optB86b-vdW on r2SCAN geometries run on AlSc (space group No. 221), Os in solid solution, rich limits set by the pure elements or spontaneous vacancies, ignoring other compounds (remark: the same calculation in r2SCAN missed its lab check) finished: Sc-rich equilibrium activation enthalpy of diffusion via V_Al, with its most stable site as the zero of energy = 3.22 eV, activation energy for Al-vacancy-mediated diffusion at equilibrium under Al-rich conditions, referenced to the most stable site = 4.17 eV